Compound, Space group, expt., Functional, Remark, Result
Ba4Cd2SbAs3, Cm, -, r2SCAN+rVV10, -, hole effective mass in the heaviest direction 1.28 m_e; splitting between the top two valence bands at the VBM 0.13 eV; minimum CB to CB+1 separation ΔE_min around the CBM 0.62 eV; minimum splitting between the top two valence bands near the VBM 0.06 eV; average effective mass of the heavier carrier 0.40 m_e; contrast between electron and hole directions 7.9
thallium tetrachloroaurate, "P-1, no. 2", -, r2SCAN+rVV10, without LO-TO splitting, highest-frequency Γ mode without LO–TO splitting 341 cm-1
paraelectric antimony sulphoiodide, -, "optical gap = 1.95 eV (paraelectric, 300 K, optical absorption edge)", HSE, -, calculated energy gap 2.29 eV
BiTeF, R-3m, -, rev-vdW-DF2, -, net spin moment 0.00 μB/atom